Simulation summary

compound  system  method  remark  formation energy at the electrode's Fermi level (against H2 molecules) [eV]
interstitial H in a stack of orthorhombic Hf0.5Zr0.5O2 between TiN(111) electrodes with 5.6 more O per nm²  at interface 2, 2.2 Å away from the last atomic plane of the electrode, 6.3×10¹³ cm⁻²  r2SCAN  one site in one model; not checked against measurements  0.42